compound  space group  system  theory  remark  result
tetragonal tungsten disilicide  I4/mmm, #139  freestanding (001) thin film (t = 0.39 nm), 3 atomic planes, Si termination top and bottom, bulk-truncated d$_{12}$(Si–W) = 1.29 Å, 300 K, I ∥ [110]  RPBE on rescaled r2SCAN geometries  not checked against measurements; a lower magnetic state may have been missed  conductance per unit width in the ballistic limit (Fermi energy shifted by -0.2 eV) 7.11 G₀/nm; conductance per unit width in the ballistic limit (Fermi energy shifted by -0.1 eV) 7.53 G₀/nm; conductance per unit width in the ballistic limit (Fermi energy shifted by +0.1 eV) 7.06 G₀/nm; conductance per unit width in the ballistic limit (Fermi energy shifted by +0.2 eV) 7.17 G₀/nm
gaseous TaCl(NH2)  -  name: amidochlorotantalum  ωB97X-D3(BJ)  a ground state's spin is unsure  Ta Hirshfeld charge 0.29 e; Cl Hirshfeld charge -0.19 e; Hirshfeld charge of the amido ligand -0.09 e; Hirshfeld atomic spin population of tantalum 0.99; Hirshfeld atomic spin population of chlorine 0.01; Hirshfeld-integrated spin density on the amide (NH2) ligand 0.00
alpha-alumina  R$\bar{3}$c, #167  C–N defect pair (C$_{O}$–N$_{O}$), charge 0, spin 1/2, about C1 symmetry, nucleus: Al with 5 O at 1.84 to 2.01 Å and 1 N at 1.92 Å, 2.81 Å from the atom with the most spin  DD-PBE0 on HSE06 geometries  the isotropic part lacks core polarization  ²⁷Al Fermi contact coupling A$_{iso}$ 60.9 MHz; axial part b of the aluminum-27 hyperfine interaction (A∥ = A$_{iso}$ + 2b) 3.80 MHz
tetragonal La$_{2}$MgCu$_{2}$  P4/mbm, #127  cell and coordinates from the r²SCAN meta-GGA  r2SCAN with spin–orbit coupling + Boltzmann transport with a constant mean free path  the same calculation in r2SCAN missed its lab check  apparent carrier concentration from the magnitude of the mean Hall coefficient at 295 K 3.82 ×10²² cm⁻³; carrier Hall mobility normalised to a mean free path of 1 nm at 295 K 0.978 cm²/Vs
(La, Y)-codoped HfO$_{2}$ in the antipolar Pbca structure (6.25% and 6.25% cation substitution, respectively, with compensating vacancies at 3.12% of O sites)  -  σ = 0, single SQS configuration, Hf$_{28}$La$_{2}$Y$_{2}$O$_{62}$  GGA-PBEsol  not checked against measurements  shortest axis of the pseudocubic unit cell 5.047 Å; length of the middle pseudocubic axis 5.126 Å; longest edge of the pseudocubic cell 5.260 Å
Pca2₁ ZrO$_{2}$ with 6.25% Ce on the cation sites  -  (111) film, equibiaxial strain -2%, one SQS realization (Zr$_{30}$Ce$_{2}$O$_{64}$), lowest unconstrained path found for polarization switching in 32 f.u.  r²SCAN  not checked against measurements  barrier height for polarization switching 15.7 meV per formula unit
amorphous HfO2 with 6.7 OH per nm²  -  MoCl5 adsorbed on a full inhibitor layer of butylphosphonic acid (bound by BuPO3H2 + OH* → PC4H10O3* + H2O; 3.3 per nm²), 1.19 nm² cell  optB88-vdW//r2SCAN+rVV10  not checked against measurements; one patch of a glass that a learned potential made; the adsorbed precursor has a lower state, perhaps behind a barrier  E$_{ads}$ of the molecule (negative = bound) -0.76 eV
amorphous form of InGaZnO$_{4}$  -  H atom (of a hydroxyl; nearest O at 0.985 and 1.74 Å; its O has Ga at 1.90 Å (which has 4 O), In at 2.29 Å (5 O)) at interstitial H (charge +1; as a hydroxyl; nearest metals Ga at 2.4 Å, Zn at 2.5 Å, In at 2.7 Å, Ga at 2.8 Å and In at 3.1 Å)  r²SCAN  such values missed their lab check, which had only other elements; a learned potential made the glass  ²H NMR quadrupolar coupling parameter C_Q 0.231 MHz; EFG tensor asymmetry 0.10
N adatoms on the Si-terminated (011) surface of MnP-type RhSi (axes b < a < c)  -  in-plane cell area 1.58 nm²  optB88-vdW//rev-vdW-DF2  not checked against measurements; the surface itself rearranges; at best metastable in rev-vdW-DF2; may be far too high, as forms that rebuild the surface were set aside  mean reaction energy per adsorbate for forming the adlayer from N$_{2}$(g), at 12.6 nm⁻² 0.57 eV
aqueous conversion of [RuO2F(OH)2]⁻ (trigonal bipyramidal, singlet) to [RuO2F(OH)2]⁻ (trigonal bipyramidal, triplet)  -  -  ωB97M-V/SMD//B3LYP-D4 with no outer waters  not checked against measurements; a closed shell was kept, though an open one is lower  standard Gibbs energy change (ΔG°, 25 °C) -1.2 kJ/mol
fluorinated silica glass (SiOF) at 7 at.% F (simulated as Si$_{36}$F$_{8}$O$_{68}$)  -  reaction Si-F + H2O → Si-OH + HF of one molecule with one Si-F bond, scissile bond 1.59 Å, one site picked for a low-lying TS, Si reaction center bound to 1 F and 3 O, departing F bound to 1 Si  PBE0-D3(BJ) on r2SCAN+rVV10 geometries  not checked against measurements; the glass is a bond-switching model  pre-reactive complex energy relative to the separated reactants (free molecule and empty glass) -0.32 eV
two-atom system of uncharged O and Nb in free space  -  lowest state found, positive when the dipole vector (− to +) points toward Nb  scalar-relativistic r2SCAN  -  dipole moment with the atoms 0.45 Å apart 1.27 D; dipole moment with the atoms 0.5 Å apart 1.01 D; dipole moment with the atoms 0.6 Å apart 1.06 D; dipole moment with the atoms 0.7 Å apart -0.03 D; dipole moment with the atoms 0.8 Å apart -4.06 D; dipole moment with the atoms 0.9 Å apart -3.60 D